First-principles data

According to r²SCAN, SiO2 (space group No. 20) has a distance from O to its farthest first-shell neighbor of 1.614 Å.

According to r²SCAN, Hf3CO2 (space group Immm) (+1% biaxial strain in the (001) plane) has a distance from O to its farthest first-shell neighbor of 2.389 Å and an εzz (z normal to the (001) plane) of -1.284 %.